First-principles data

PbMgSSe in R3m was studied in PET-OMAD-S (machine-learned potential), where its lowest zone-center optical phonon frequency (negative if imaginary) equals 27.43 cm^-1.
Ni3Si in Pm-3m (+2% biaxial strain in the (001) plane, other dimensions held) was studied in DFT-PBEsol, where its lowest zone-center optical phonon frequency (negative if imaginary) equals 186.3 cm^-1.